DFT results

* YAgOSe (space group R3̄m), (112̄0) face, thickness t = 3.9 Å: r²SCAN electron affinity 3.76 eV
* Mg₂AgAlSe₄ (space group I4̄2m), (100) face, thickness t = 11.9 Å: HSE electron affinity 4.46 eV
* Cs₂CaClI₃ (space group Immm), (010) face, thickness t = 12.1 Å: HISS electron affinity 1.40 eV
* In₅NP₂Sb₂ (space group R3m), (112̄0) face, thickness t = 8.4 Å: GGA-PBEsol electron affinity 4.40 eV
* PdF3 (space group P321), (10-10) surface, 6.3 Å film: GGA-PBEsol electron affinity 7.91 eV
* VSnPt₂Se₈ (space group C2/m), isolated sheet, 2 monolayers: rVV10 electron affinity 5.10 eV
* In4GaAs2Sb3 (space group Imm2), (010) surface, 8.9 Å film: r²SCAN electron affinity 4.20 eV
* Rb₂LiRhBr₆ (space group P3̄m1), (101̄0) face, thickness t = 12.6 Å: HSE electron affinity 3.25 eV
* HgSbP (space group P3m1), (112̄0) face, thickness t = 3.8 Å: GGA-PBEsol electron affinity 4.11 eV
* InGa₂AsSb₂ (space group Cm), (010) face, thickness t = 8.6 Å: GGA-PBEsol electron affinity 3.93 eV
* CsCo₃O₆ (space group C2/m), (010) face, thickness t = 8.4 Å: r2SCAN+rVV10 electron affinity 5.29 eV
* SrAl2Te4 (space group I422), (100) surface, 16.4 Å film: HSE electron affinity 3.58 eV
* InBP2 (space group P3m1), (11-20) surface, 5.4 Å film: PBEsol+D3 electron affinity 4.58 eV
* CsIBr2 (space group R-3m), (11-20) surface, 9.6 Å film: r2SCAN+SOC electron affinity 3.97 eV
* RbLi₂F₃ (space group Immm), (100) face, thickness t = 5.8 Å: r2SCAN+SOC electron affinity 0.57 eV
* ordered Ca₂NCl₀.₅I₀.₅ (space group R3̄m), (112̄0) face, thickness t = 9.2 Å: SOGGA electron affinity 2.16 eV
* Bi₂Sb₄S₃Te₆ (space group Cm), isolated sheet, 2 monolayers: PBEsol+D3(BJ) electron affinity 4.52 eV
* BaTiO3 (space group C2/c), (001) surface, 5.9 Å film: HISS electron affinity 1.39 eV; vs lab value: BaTiO3 (P4mm): electron affinity 3.82 eV
* LaY₄As₅ (space group C2/m), (110) face, thickness t = 7.8 Å: BLYP electron affinity 2.89 eV
* YSiTe₃, neutral antisite Si on the Te sublattice in a sheet, supercell size: 40 atoms: GGA-PBEsol electron affinity 4.98 eV
* VSe₂, isolated sheet: HSE electron affinity 5.34 eV
* ordered Cd₀.₆Hg₀.₄S (space group Imm2), (010) face, thickness t = 10.3 Å: HSE electron affinity 4.33 eV
* ScOCl, I substituting for Cl in a sheet, 1 in 8: r²SCAN (remark: doubtful) electron affinity 3.83 eV
* Mg2C3 (space group C2/m), (100) surface, 4.7 Å film: mBEEF electron affinity 2.69 eV